First-principles data

PBEsol run on Ti4Fe4CoIr3In4 in P-43m (remark: doubtful: the cell and its end members may not have kept one structure) finished: mixing enthalpy with respect to F4̄3m TiFeIrIn and F4̄3m TiFeCoIn = -0.129 meV/atom